Computed values

formula  space group  system  method  IP [eV]
(010) orthorhombic GaAuSe2 surface  Pna21, no. 33  8.5 Å slab  LDA  5.76